Formula; Space group; Method; Atomic volume [A^3/atom]
PuNaRb2Br6; P21/c, monoclinic; r2SCAN+rVV10; 35
Sr2CrBr6; P21/c; r2SCAN+U+rVV10; 29